Calculated properties

Task: estimate the PBEsol result for B at the Σ11 (332)[11̄0] STGB in bcc Mo (0.93 nm² per solute atom) (remark: only its sign in r2SCAN was checked against measurements).
Answer: Rice-Wang embrittlement energy per solute atom, signed negative for embrittlers and positive for cohesion enhancers, solute at its lowest-energy site on either fracture surface 0.28 eV

Q: What does PBEsol give for C impurity at the fcc-Cu Σ13(431)[1̄11] STGB (0.98 nm² per solute atom) (remark: only its sign in r2SCAN was checked against measurements)?
A: The Rice-Wang embrittlement energy per solute atom, signed negative for embrittlers and positive for cohesion enhancers, solute at its lowest-energy site on either fracture surface is 0.17 eV.

Q: What does RPBE give for Ge at the hcp Ru Σ7 (213̄0)[0001] symmetric tilt GB (0.61 nm² per solute atom) (remark: only its sign in r2SCAN was checked against measurements; the host has moments that may be an artifact)?
A: The Δ(2γ_int) per solute atom in the Rice-Wang model, solute in the as-cleaved position (negative = embrittling) is -0.93 eV.